Experiment gives unstrained Hf3N4 (cubic Th3P4 type, I-43d) a band gap of 1.8 eV (nearly direct; spectroscopy combined with theory, soft X-ray spectroscopy).
Q: What does HSE06 give for cubic trihafnium tetranitride (-1.5% [110] uniaxial strain)?
A: The calculated E_gap is 1.92 eV.